Calculated properties

## Cd₂Hf (Fd3̄m, No. 227)
CHGNet 0.3.0 (machine-learned potential) results
aggregate compressional wave velocity VP: 4.071 km/s
aggregate shear-wave velocity VS: 1.663 km/s
Debye temperature from elastic constants: 202.7 K